Calculated properties

[optPBE-vdW] tetragonal Al2LaMg (P4/mmm, tetragonal): elastic stiffness c33 = 101.6 GPa, elastic stiffness c44 = 45.36 GPa, Poisson's ratio from the Hill-averaged bulk and shear moduli = 0.199, aggregate compressional wave velocity V_P = 5.223 km s⁻¹, polycrystalline shear wave velocity = 3.201 km s⁻¹, θ_D^el = 364.3 K
[PBEsol] trigonal H6KLiRbRh (P3m1, trigonal): elastic stiffness c33 = 63.07 GPa, elastic stiffness c44 = 4.98 GPa, Poisson's ratio from the Hill-averaged bulk and shear moduli = 0.242, aggregate compressional wave velocity V_P = 3.364 km s⁻¹, polycrystalline shear wave velocity = 1.963 km s⁻¹, θ_D^el = 267.3 K